With PBEsol, we obtain for chalcopyrite InGaP<sub>2</sub> (I-42d) a minimum optical phonon frequency ω<sub>min</sub> at the Γ point (imaginary modes negative) of 75.99 1/cm, a mean phonon thermal conductivity κ<sub>ph</sub> at a temperature of 300 K of 37.79 W/mK, a phonon thermal conductivity perpendicular to the c-axis at room temperature of 39.16 W/mK and an orientation-averaged phonon thermal conductivity at room temperature for isotopically pure material of 38.67 W/mK.

With PET-OMAD-S (machine-learned potential), we obtain for Li2BaP2 (I4/mmm) a minimum optical phonon frequency ω<sub>min</sub> at the Γ point (imaginary modes negative) of 107.0 1/cm.

With MACE-MPA-0 (machine-learned potential), we obtain for sodalite-type Sr<sub>4</sub>Al<sub>6</sub>O<sub>12</sub>Te a minimum optical phonon frequency ω<sub>min</sub> at the Γ point (imaginary modes negative) of 53.74 1/cm.

Calculations on SnBiTe<sub>3</sub> (R-3) with rVV10 yield a minimum optical phonon frequency ω<sub>min</sub> at the Γ point (imaginary modes negative) of 26.43 1/cm.